- gas-phase ion-pair formation e⁻ + SiH3(dmae) → SiH2(dmae)⁺ + H⁻ + e⁻, dmae: 2-dimethylaminoethoxo: PBE0-D3(BJ)//ωB97X-D3(BJ) (remark: not checked against measurements) reaction threshold energy from thermochemistry at 0 K 7.55 eV
- CF2⁻ formation from CHF2CF2 by gas-phase DEA with loss of neutral CHF2, parent molecule: 1,1,2,2-tetrafluoroethyl radical: ωB97M-V//ωB97X-D3(BJ) (remark: not checked against measurements) reaction threshold energy from thermochemistry at 0 K 2.11 eV
- the gas-phase dissociative electron attachment e⁻ + TeMeCl → TeCl⁻ + CH3: r2SCAN-D4//ωB97X-D3(BJ) (remark: not checked against measurements) reaction threshold energy from thermochemistry at 0 K -0.20 eV
- the gas-phase ion-pair formation e⁻ + BMe(OMe) → BMe⁺ + OCH3⁻ + e⁻: CCSD(T)//ωB97X-D3(BJ) (remark: not checked against measurements) reaction threshold energy from thermochemistry at 0 K 11.92 eV
- the gas-phase dissociative electron attachment e⁻ + Mo(OH) → Mo⁻ + OH: B2GP-PLYP-D3(BJ)//ωB97X-D3(BJ) (remark: not checked against measurements) reaction threshold energy from thermochemistry at 0 K 3.08 eV
- the gas-phase dissociative ionization e⁻ + Ge(SH)3 → Ge(SH)2 + SH⁺ + 2 e⁻: ωB97M-V//ωB97X-D3(BJ) (remark: not checked against measurements) reaction threshold energy from thermochemistry at 0 K 11.67 eV
- SiF(NH2)⁺ + NH2 + 2e⁻ channel in electron ionization of gas-phase SiF(NH2)2: CCSD(T)//ωB97X-D3(BJ) (remark: not checked against measurements) reaction threshold energy from thermochemistry at 0 K 11.81 eV
- the gas-phase dissociative ionization e⁻ + RuCl4 → RuCl3 + Cl⁺ + 2 e⁻: ωB97M-V//ωB97X-D3(BJ) (remark: not checked against measurements; a ground state's spin is unsure) reaction threshold energy from thermochemistry at 0 K 15.38 eV
- reaction OsBr3(g) + e⁻ → OsBr2⁺(g) + Br⁻(g) + e⁻: r2SCAN-D4//ωB97X-D3(BJ) (remark: not checked against measurements) reaction threshold energy from thermochemistry at 0 K 8.37 eV
- Ag(NH3) + Cl⁻ channel of DEA to gaseous AgCl(NH3): ωB97M-V//ωB97X-D3(BJ) (remark: not checked against measurements) reaction threshold energy from thermochemistry at 0 K 0.70 eV
- gas-phase dissociative ionization e⁻ + MoCl3(NEtMe) → MoCl2(NEtMe)⁺ (rearranged) + Cl + 2 e⁻: PBE0-D3(BJ)//ωB97X-D3(BJ) (remark: not checked against measurements) reaction threshold energy from thermochemistry at 0 K 10.99 eV
- Cu(OAc)⁺ + OAc + 2e⁻ channel in electron ionization of gas-phase Cu(OAc)2: PBE0-D3(BJ)//ωB97X-D3(BJ) (remark: not checked against measurements) reaction threshold energy from thermochemistry at 0 K 11.89 eV
- gas-phase EI fragmentation BiBr3 + e⁻ → [BiBr2]⁺ + Br + 2e⁻: PBE0-D3(BJ)//ωB97X-D3(BJ) (remark: not checked against measurements) reaction threshold energy from thermochemistry at 0 K 10.66 eV
- gas-phase dissociative ionization e⁻ + Ga(MeCp)Me2 → GaMe2 + MeCp⁺ + 2 e⁻: B2GP-PLYP-D3(BJ)//ωB97X-D3(BJ) (remark: not checked against measurements; a ground state's spin is unsure) reaction threshold energy from thermochemistry at 0 K 10.89 eV
- Ni(OH)⁻ + F dissociation channel of electron attachment to an isolated NiF(OH) molecule: r2SCAN-D4//ωB97X-D3(BJ) (remark: not checked against measurements; a ground state's spin is unsure) reaction threshold energy from thermochemistry at 0 K 4.14 eV
- the gas-phase dissociative ionization e⁻ + ZrCl3(OSiMe3) → ZrCl3⁺ + OSiMe3 + 2 e⁻: r2SCAN-D4//ωB97X-D3(BJ) (remark: not checked against measurements) reaction threshold energy from thermochemistry at 0 K 13.41 eV